With DFT-r2SCAN, we obtain for monoclinic Na₃Bi₂PuS₆ (C2/m) an electron effective mass along the b axis of 5.9 m₀ and an electron m* at 2° relative to the a axis of 8.8 m₀.
Calculations on Sr2SiO3Cl2 (I4/m) with DFT-r2SCAN yield an ab-plane effective electron mass of 0.50 m₀ and an effective electron mass in the c direction of 0.45 m₀.
With r2SCAN+rVV10, we obtain for tetragonal K₄Tc₂OCl₁₀ (I4/mmm) an ab-plane effective electron mass of 22 m₀.
Calculations on rhombohedral Tl₃PaPu₃Se₈ (R-3m) with r2SCAN+rVV10 yield an ab-plane effective electron mass of 22 m₀.
Calculations on orthorhombic NaBr·H₂O (Pmma) with r2SCAN+rVV10 yield an effective electron mass in the c direction of 0.36 m₀, an electron effective mass along a of 0.41 m₀ and an electron effective mass along the b axis of 0.42 m₀.
With DFT-r2SCAN, we obtain for monoclinic CuNbO₃ (P2₁/c) an electron effective mass along a of 0.82 m₀, an electron effective mass along the b axis of 0.99 m₀ and a conduction-band effective mass normal to the (001) plane of 3.5 m₀.
With DFT-r2SCAN, we obtain for orthorhombic Ba₃NpN₄ (Pmn2₁) an effective electron mass in the c direction of 1.6 m₀ and an electron effective mass along the b axis of 1.8 m₀.
With r2SCAN+rVV10, we obtain for monoclinic C₁₂H₁₃NO₂ (P2₁) an electron effective mass along the b axis of 0.94 m₀ and an electron effective mass along a of 3.5 m₀.
With r2SCAN+rVV10, we obtain for monoclinic Rb₂BaPb₂S₄ (C2/m) an electron effective mass along the b axis of 0.20 m₀, an effective mass of electrons at an angle of 2° to the normal of the ab plane of 0.64 m₀ and an electron m* at 2° relative to the a axis of 2.8 m₀.
With DFT-r2SCAN, we obtain for trigonal RbInZrF₆ (P-31c) an ab-plane effective electron mass of 3.1 m₀ and an effective electron mass in the c direction of 0.26 m₀.
Calculations on hexagonal calcium metaborate (P6₃) with DFT-r2SCAN yield an ab-plane effective electron mass of 7.5 m₀ and an effective electron mass in the c direction of 1.7 m₀.
Calculations on triclinic Cs₄MnAs₂S₈ (P-1) with r2SCAN+rVV10 yield an electron effective mass at 17° from [101] of 1.7 m₀, an electron effective mass m* along a direction tilted 16° from the reciprocal axis b* of 7.3 m₀ and an electron m* at 22° relative to the a axis of 9.4 m₀.
With DFT-r2SCAN, we obtain for α-lead orthovanadate (C2) a m_e* (10° from a*) of 1.2 m₀, an electron effective mass along the b axis of 2.9 m₀ and an electron effective mass in a direction tilted 10 degrees from the c axis of 11 m₀.
Calculations on 2H-barium nickelate (P6₃/mmc) with r2SCAN+U yield an ab-plane effective electron mass of 3.3 m₀ and an effective electron mass in the c direction of 1.2 m₀.
Calculations on C18H10Cl2N2O4 (P21/c) with r2SCAN+rVV10 yield an electron effective mass along the b axis of 2.0 m₀.
With r2SCAN+rVV10, we obtain for C16H16CaO5S (Cmc21) an electron effective mass along a of 9.1 m₀, an electron effective mass along the b axis of 18 m₀ and an effective electron mass in the c direction of 23 m₀.
With r2SCAN+rVV10, we obtain for C10H26Cl2N6NiO8 (P-1) an electron effective mass at 13° from [110] of 2.5 m₀, an effective mass of electrons at an angle of 10° to the normal of the ab plane of 4.1 m₀ and an electron effective mass at 7° from [1−10] of 11 m₀.
With DFT-r2SCAN, we obtain for NaAlH3 (Imm2) an electron effective mass along the b axis of 0.44 m₀, an electron effective mass along a of 0.61 m₀ and an effective electron mass in the c direction of 0.78 m₀.
Calculations on monoclinic scandium(III) selenide (C2/m) with DFT-r2SCAN yield a m_e* (33° from a*) of 0.38 m₀, an electron effective mass along the b axis of 0.41 m₀ and an electron effective mass in a direction tilted 33 degrees from the c axis of 0.74 m₀.
Calculations on monoclinic C₄H₆O₄Zn (P2₁/c) with r2SCAN+rVV10 yield a m_e* (4° from a*) of 3.6 m₀ and an effective mass of electrons in the plane perpendicular to that direction of 4.8 m₀.
With r2SCAN+rVV10, we obtain for monoclinic palladium sulfate (Cc) an electron effective mass along a of 0.89 m₀ and an electron effective mass along the b axis of 0.89 m₀.
With r2SCAN+rVV10, we obtain for orthorhombic BaCaZnBi₂ (Cmc2₁) an electron effective mass along a of 0.12 m₀, an effective electron mass in the c direction of 0.55 m₀ and an electron effective mass along the b axis of 0.93 m₀.
Calculations on monoclinic Rb₂CdP₂S₆ (P2₁/c) with r2SCAN+rVV10 yield an electron m* at 9° relative to the a axis of 0.66 m₀, an electron effective mass along the b axis of 0.85 m₀ and an effective mass of electrons at an angle of 9° to the normal of the ab plane of 1.4 m₀.
Calculations on triclinic Mn₃Fe₂Cr(PO₄)₆ (P1) with r2SCAN+U yield an electron effective mass at 15° from [110] of 0.87 m₀ and an electron effective mass at 17° from [1−10] of 1.0 m₀.
With DFT-r2SCAN, we obtain for clinopyroxene ZnSiO3 (C2/c) an effective mass of electrons at an angle of 17° to the normal of the ab plane of 0.38 m₀, an electron effective mass along the b axis of 0.45 m₀ and an electron m* at 17° relative to the a axis of 0.48 m₀.
Calculations on monoclinic Sr₃UN₄ (P2/c) with DFT-r2SCAN yield an electron effective mass in a direction tilted 10 degrees from the c axis of 6.8 m₀, a m_e* (10° from a*) of 8.8 m₀ and an electron effective mass along the b axis of 13 m₀.
Calculations on Na2YSbTe4 (P2/m) with r2SCAN+rVV10 yield an electron effective mass along the b axis of 0.14 m₀, an electron m* at 2° relative to the a axis of 0.30 m₀ and an effective mass of electrons at an angle of 2° to the normal of the ab plane of 0.47 m₀.
Calculations on monoclinic Tl₂PbCeSe₄ (P2/m) with r2SCAN+rVV10 yield an electron effective mass along the b axis of 6.6 m₀ and a [101]-direction electron mass of 27 m₀.
With DFT-r2SCAN, we obtain for monoclinic YBiO₃ (C2/m) an electron effective mass in a direction tilted 2 degrees from the c axis of 0.49 m₀, an electron effective mass along the b axis of 0.81 m₀ and a m_e* (2° from a*) of 1.6 m₀.
Calculations on Rb3Mn2PdCl9 (P-3m1) with r2SCAN+U+rVV10 yield an ab-plane effective electron mass of 0.56 m₀.
Calculations on monoclinic ordered K₀.₅Na₀.₅TlO (Cm) with DFT-r2SCAN yield an electron m* at 17° relative to the a axis of 0.33 m₀, an effective mass of electrons at an angle of 17° to the normal of the ab plane of 0.50 m₀ and an electron effective mass along the b axis of 0.52 m₀.
Calculations on orthorhombic lead uranate (Pbcm) with DFT-r2SCAN yield an effective electron mass in the c direction of 14 m₀.